Q: What does transition-state theory on rev-vdW-DF2//r²SCAN+rVV10 give for the reaction C3H9Si* + H2 → C3H10Si + H* at a full inhibitor layer of (dimethylamino)trimethylsilane (bound by SiMe3(NMe2) + H* → SiC3H9* + C2H7N; 0.7 per nm²) on methylated amorphous SiO2 with 2.8 × 10¹⁴ Si-CH3/cm² and 1.4 × 10¹⁴ OH/cm² (SiOCH model) (10 Pa gas pressure, 1.45 nm² cell) (remark: r2SCAN+rVV10 missed its lab check on layers' densities and losses; one patch of a glass that a learned potential made; the slab may have a lower form)?
A: The activation energy for reaction out of the adsorbed state from the Arrhenius equation at 250 °C is 2.50 eV, the log k (base 10, k in s⁻¹) for the surface reaction from the adsorbed state at 250 °C is -15.2, the log10(k_rev/s⁻¹) at 250 °C is -2.7, the kB T² d ln k_des/dT for the gaseous product at 250 °C is 0.34 eV, the log10 of the rate coefficient for desorption of the gaseous product in s⁻¹ at 250 °C is 12.4 and the decadic logarithm of the reaction probability per incident molecule at 250 °C is -26.9.

Q: What does transition-state theory on rev-vdW-DF2//r²SCAN+rVV10 give for the reaction NMe3 → C3H8N* + H* (by C-H scission, on the surface's metal atoms; NMe3 = trimethylamine) on clean TiN(100) (10 Pa gas pressure, 1.16 nm² cell) (remark: this method missed its lab check on sticking probabilities)?
A: The activation energy for reaction out of the adsorbed state from the Arrhenius equation at 250 °C is 1.72 eV, the log k (base 10, k in s⁻¹) for the surface reaction from the adsorbed state at 250 °C is -4.0, the log10(k_rev/s⁻¹) at 250 °C is 3.8 and the decadic logarithm of the reaction probability per incident molecule at 250 °C is -12.8.

Q: What does transition-state theory on rev-vdW-DF2//r²SCAN+rVV10 give for the reaction MoOCl4 → MoOCl3* + Cl* at a full inhibitor layer of butylphosphonic acid (bound by BuPO3H2 → PC4H10O3* + ½ H2; 5.9 per nm²), less one molecule per cell, on bare (110) face of molybdenum (10 Pa gas pressure, 1.54 nm² cell) (remark: not checked against measurements; each molecule is taken to wait as the bound ion; from a constrained structure, not a true saddle; the adsorbed precursor is ionized, so this holds only at about one per cell; the inhibitors move aside, over an unknown barrier; the reference layer relaxed to a lower form; the top may be a constrained point on the way into the layer; with estimated vibrations)?
A: The activation energy for reaction out of the adsorbed state from the Arrhenius equation at 400 °C is 1.88 eV, the log k (base 10, k in s⁻¹) for the surface reaction from the adsorbed state at 400 °C is -1.9 and the log10 of the site-normalized forward reaction rate in s⁻¹ at 400 °C, treating the reaction as irreversible is -1.9.

Task: estimate the transition-state theory on HSE06-D3(BJ)//r²SCAN+rVV10 result for the reaction Mo(CO)6 → Mo(CO)5* + CO at a full inhibitor layer of (dimethylamino)trimethylsilane (bound by SiMe3(NMe2) + H* → SiC3H9* + C2H7N; 2.7 per nm²), less one molecule per cell, on a-Al2O3 with an OH site density of 7.2 sites/nm² (10 Pa gas pressure, 1.11 nm² cell) (remark: not checked against measurements; one patch of a glass that a learned potential made; the slab has a lower form; with estimated vibrations).
Answer: activation energy for reaction out of the adsorbed state from the Arrhenius equation at 250 °C 1.27 eV, log k (base 10, k in s⁻¹) for the surface reaction from the adsorbed state at 250 °C -0.9, log10(k_rev/s⁻¹) at 250 °C 4.4 and decadic logarithm of the reaction probability per incident molecule at 250 °C -11.2

Task: estimate the transition-state theory on HSE06-D3(BJ)//r²SCAN+rVV10 result for the reaction N-H* + ZrCp(NMe2)3 → N-Zr(C5H5)(NMe2)2* + HNMe2 (ZrCp(NMe2)3 = (cyclopentadienyl)tris(dimethylamido)zirconium) on non-crystalline Si3N4 with 4.3 surface NH2 and 4.3 surface NH per square nanometer (10 Pa gas pressure, 1.16 nm² cell) (remark: r2SCAN+rVV10 missed its lab check on sticking probabilities; its edge-sharing tetrahedra may be unusually reactive; one patch of a glass that a learned potential made; the slab has a lower form).
Answer: activation energy for reaction out of the adsorbed state from the Arrhenius equation at 250 °C 0.44 eV, log k (base 10, k in s⁻¹) for the surface reaction from the adsorbed state at 250 °C 6.6, log10(k_rev/s⁻¹) at 250 °C 9.6 and decadic logarithm of the reaction probability per incident molecule at 250 °C -1.8

Task: estimate the transition-state theory on optB88-vdW//r²SCAN+rVV10 result for the reaction Hf(OiPr)4 → C12H27HfO4* + H* (by C-H scission; Hf(OiPr)4 = tetraisopropoxohafnium) at a full inhibitor layer of butanethiol (bound by BuSH → C4H9S* + ½ H2; 5.7 per nm²), less one molecule per cell, on bare (0001) face of ruthenium (10 Pa gas pressure, 1.57 nm² cell) (remark: not checked against measurements; an unconfirmed saddle; with estimated vibrations).
Answer: activation energy for reaction out of the adsorbed state from the Arrhenius equation at 250 °C 1.15 eV, log k (base 10, k in s⁻¹) for the surface reaction from the adsorbed state at 250 °C 0.3, log10(k_rev/s⁻¹) at 250 °C 9.8 and decadic logarithm of the reaction probability per incident molecule at 250 °C -7.4

Q: What does transition-state theory on r²SCAN+rVV10 give for the reaction AlCl3 → AlCl2* + Cl* at a full inhibitor layer of aniline (bound by aniline → C6H6N* + ½ H2; 2.0 per nm²) on bare (110) face of tungsten (10 Pa gas pressure, 1.48 nm² cell) (remark: not checked against measurements; with estimated vibrations)?
A: The activation energy for reaction out of the adsorbed state from the Arrhenius equation at 250 °C is 0.37 eV, the log10 of the frequency factor for reaction of the adsorbed molecule in s⁻¹ at 250 °C is 13.1, the log k (base 10, k in s⁻¹) for the surface reaction from the adsorbed state at 250 °C is 9.5, the log10(k_rev/s⁻¹) at 250 °C is 8.4 and the log10 of the site-normalized forward reaction rate in s⁻¹ at 250 °C, treating the reaction as irreversible is 4.3.

Q: What does transition-state theory on HSE06-D3(BJ)//r²SCAN+rVV10 give for the reaction OH* + AcOH → OAc* + H2O (AcOH = acetic acid) on amorphous MoO3 with 4.1 OH per nm² (a model of molybdenum's native oxide) (1.46 nm² cell, gas at 10 Pa) (remark: r2SCAN+rVV10 missed its lab check on sticking probabilities; a lower path may exist; one patch of a glass that a learned potential made)?
A: The activation energy for reaction out of the adsorbed state from the Arrhenius equation at 250 °C is 0.56 eV, the log k (base 10, k in s⁻¹) for the surface reaction from the adsorbed state at 250 °C is 6.9, the log10(k_rev/s⁻¹) at 250 °C is 11.9 and the decadic logarithm of the reaction probability per incident molecule at 250 °C is -2.8.

Q: What does transition-state theory on optB88-vdW//r²SCAN+rVV10 give for the reaction O-H* + MoO2Cl2 → O-MoO2Cl* + HCl at a full inhibitor layer of bis(dimethylamino)dimethylsilane (bound by SiMe2(NMe2)2 + H* → SiC4H12N* + C2H7N; 2.0 per nm²), less one molecule per cell, on amorphous TiO2 with 4.1 OH per nm² (1.46 nm² cell, gas at 10 Pa) (remark: not checked against measurements; one patch of a glass that a learned potential made; with estimated vibrations)?
A: The activation energy for reaction out of the adsorbed state from the Arrhenius equation at 400 °C is 0.81 eV, the log k (base 10, k in s⁻¹) for the surface reaction from the adsorbed state at 400 °C is 7.1, the log10(k_rev/s⁻¹) at 400 °C is 8.8, the kB T² d ln k_des/dT for the gaseous product at 400 °C is 0.30 eV, the log10 of the rate coefficient for desorption of the gaseous product in s⁻¹ at 400 °C is 12.7 and the decadic logarithm of the reaction probability per incident molecule at 400 °C is -2.6.

Task: estimate the transition-state theory on r²SCAN+rVV10 result for the reaction Hf(NMe2)4 → C8H23HfN4* + H* (by C-H scission; Hf(NMe2)4 = tetrakis(dimethylamido)hafnium) at a full inhibitor layer of trichloro(propyl)silane (bound by Si(nPr)Cl3 → SiC3H7Cl2* + Cl*; 2.0 per nm²) on bare (111) face of copper (10 Pa gas pressure, 1.48 nm² cell) (remark: not checked against measurements; an unconfirmed saddle; the inhibitors move aside, over an unknown barrier; with estimated vibrations).
Answer: activation energy for reaction out of the adsorbed state from the Arrhenius equation at 250 °C 0.45 eV, log10 of the frequency factor for reaction of the adsorbed molecule in s⁻¹ at 250 °C 9.9, log k (base 10, k in s⁻¹) for the surface reaction from the adsorbed state at 250 °C 5.5, log10(k_rev/s⁻¹) at 250 °C 8.3 and decadic logarithm of the reaction probability per incident molecule at 250 °C -7.5

Task: estimate the transition-state theory on rev-vdW-DF2//r²SCAN+rVV10 result for the reaction [C2H5O]* + MoO2Cl2 → Cl* + [C2H5O]MoO2Cl at a full inhibitor layer of ethanol (bound by EtOH → C2H5O* + ½ H2; 5.4 per nm²) on bare (0001) face of cobalt (10 Pa gas pressure, 1.47 nm² cell) (remark: not checked against measurements; from a constrained structure, not a true saddle; the adsorbed precursor is ionized, so this holds only at about one per cell; the top may be a constrained point on the way into the layer; with estimated vibrations).
Answer: activation energy for reaction out of the adsorbed state from the Arrhenius equation at 400 °C 0.69 eV and log k (base 10, k in s⁻¹) for the surface reaction from the adsorbed state at 400 °C 7.6

Q: What does transition-state theory on rev-vdW-DF2//r²SCAN+rVV10 give for the reaction O-H* + HfCpCl3 → O-Hf(C5H5)Cl2* + HCl (HfCpCl3 = trichloro(cyclopentadienyl)hafnium) at a full inhibitor layer of bis(dimethylamino)dimethylsilane (bound by SiMe2(NMe2)2 + H* → SiC4H12N* + C2H7N; 1.7 per nm²) on a-HfO2 with an OH site density of 6.7 sites/nm² (10 Pa gas pressure, 1.19 nm² cell) (remark: not checked against measurements; from a constrained structure, not a true saddle; one patch of a glass that a learned potential made; with estimated vibrations)?
A: The activation energy for reaction out of the adsorbed state from the Arrhenius equation at 250 °C is 0.36 eV, the log k (base 10, k in s⁻¹) for the surface reaction from the adsorbed state at 250 °C is 7.6 and the decadic logarithm of the reaction probability per incident molecule at 250 °C is -12.5.

Task: estimate the transition-state theory on ωB97M-V//r²SCAN+rVV10 result for the reaction O-H* + Ru(EtCp)2 → O-Ru(EtCp)* + EtCpH (Ru(EtCp)2 = bis(ethylcyclopentadienyl)ruthenium) at a full inhibitor layer of butanal (bound by butanal + H* → C4H9O*; 3.0 per nm²), less one molecule per cell, on hydroxylated (-111) surface of monoclinic ZrO2, with 4.5 bridging OH groups per nm² (10 Pa gas pressure, 1.33 nm² cell) (remark: not checked against measurements; an unconfirmed saddle; with estimated vibrations).
Answer: activation energy for reaction out of the adsorbed state from the Arrhenius equation at 250 °C 2.74 eV, log k (base 10, k in s⁻¹) for the surface reaction from the adsorbed state at 250 °C -13.9 and decadic logarithm of the reaction probability per incident molecule at 250 °C -20.6

Task: estimate the transition-state theory on HSE06-D3(BJ)//r²SCAN+rVV10 result for the reaction O-[C4H12NSi]* + Ru(EtCp)2 → O-Ru(EtCp)* + [C4H12NSi]EtCp (Ru(EtCp)2 = bis(ethylcyclopentadienyl)ruthenium) at a full inhibitor layer of bis(dimethylamino)dimethylsilane (bound by SiMe2(NMe2)2 + H* → SiC4H12N* + C2H7N; 3.1 per nm²) on a-Ta2O5 with an OH site density of 4.7 sites/nm² (10 Pa gas pressure, 1.27 nm² cell) (remark: not checked against measurements; from a constrained structure, not a true saddle; one patch of a glass that a learned potential made; the slab has a lower form; with estimated vibrations).
Answer: activation energy for reaction out of the adsorbed state from the Arrhenius equation at 250 °C 6.09 eV, log k (base 10, k in s⁻¹) for the surface reaction from the adsorbed state at 250 °C -46.6 and decadic logarithm of the reaction probability per incident molecule at 250 °C -59.6